DFT results

Si(100)-(2×1), with one H on each dimer atom, reaction Si-H* + TaCl5 → Si-Cl* + TaHCl4 (ligand's swap with surface hydrogen), 1.18 nm² cell by r²SCAN+rVV10 => TS bond length of the new Si-Cl bond 2.41 angstrom, TS bond length of the new Ta-H bond 1.88 angstrom, saddle-point distance R(Si···H) of the bond broken in the reaction 1.79 angstrom, saddle-point distance R(Ta···Cl) of the bond broken in the reaction 2.54 angstrom